| compound | symmetry | method | result |
|---|---|---|---|
| AuSb2P | Cm | r2SCAN meta-GGA | Au 5d PDOS at EF (states/eV/Au atom) 0.12; Sb 5s PDOS at EF (states/eV/Sb atom) 0.039; Sb 5p PDOS at EF (states/eV/Sb atom) 0.36; P 3p PDOS at EF (states/eV/P atom) 0.18 |
| Tl3I2Cl | C2/c | r²SCAN+rVV10 shifted to the HSE06 gap | RI at 589 nm (along b) 2.48; RI at 589 nm (along c) 2.49; refractive index at 589 nm normal to the bc plane 2.50 |
| C6H10INO2 | P-1 | r²SCAN with spin–orbit coupling | valence-band spin splitting 0.00 meV; valence-band spin-splitting strength αv 0.00 eV Å; energy separation of the spin-split conduction bands 0.00 meV; spin-splitting coefficient αCB 0.00 eV Å |
| BiCu3O2(SeO3)2I | Pmmn | r²SCAN+rVV10 | conduction-band effective mass 1.60 m0 |
| Sr2CrPt3As4 | P-4m2 | r2SCAN meta-GGA | bulk modulus 101 GPa |
| FeAu2ScO6 | C2/c | r²SCAN+U | net spin moment 0.00 μ_B/atom |
| MgIn2Sn | P4mm | r2SCAN meta-GGA | plasma frequency ωp 8.26 eV; Fermi velocity vF (rms) 12.4 ×10⁵ m/s; ρλ 9.55 ×10⁻¹⁶ Ω m²; lowest plasma frequency ωp 7.84 eV; Drude plasma energy (maximum over directions) 8.45 eV; ρ × λ (best axis) 9.17 ×10⁻¹⁶ Ω m² |
| YZrSn | P4/nmm | r2SCAN meta-GGA | avg. spin mag. moment per Zr (own + induced) 0.14 μB |